{"formula": "Ga5AlN3Sb3", "sg": "Cm", "case": "(010) surface, 16.7 Å film", "xc": "DFT (PBEsol)", "surface energy [J/m²]": 0.3}
{"formula": "Zr3NbGa2C2", "sg": "No. 156", "case": "(11-20) face, 8.1 Å film", "xc": "PET-OMAD-S (machine-learned potential)", "surface energy [J/m²]": 2.1}
{"formula": "Si4C3Ge", "sg": "No. 31", "case": "(010) face, 11.5 Å film", "xc": "HSE06 hybrid DFT", "remark": "doubtful: it includes the strain energy of another functional's geometry", "surface energy [J/m²]": 1.3}
{"formula": "Ru2Rh3Pt4", "sg": "C2/m", "case": "(100) surface, 10.9 Å film", "xc": "r2SCAN+SOC", "remark": "doubtful: it includes the strain energy of another functional's geometry", "surface energy [J/m²]": 2.9}